Simulation summary

| crystal | space group | system | method | remark | result |
|---|---|---|---|---|---|
| vanadium(IV) sulfide | R3m | - | PBEsol+DMFT | - | max. long-lived d moment (PM state) 0.459 Bohr magnetons; max. d-shell μ_inst 1.803 Bohr magnetons; effective mass enhancement 1.483 |
| Ni2In-type NiFeGe | - | - | PBEsol+DMFT | not the ground state | max. long-lived d moment (PM state) 1.768 Bohr magnetons; max. d-shell μ_inst 2.305 Bohr magnetons; effective mass enhancement 3.649 |
| Ga5MnZr | P4/mmm | Na_Zr, on 1 of 4 sublattice sites | PBEsol+DMFT | - | max. long-lived d moment (PM state) 1.441 Bohr magnetons; max. d-shell μ_inst 2.313 Bohr magnetons |
| (0001) Pt3Mn surface | P6_3/mmc | 4.5 Å thick | PBEsol+DMFT | - | max. long-lived d moment (PM state) 4.160 Bohr magnetons; max. d-shell μ_inst 4.235 Bohr magnetons |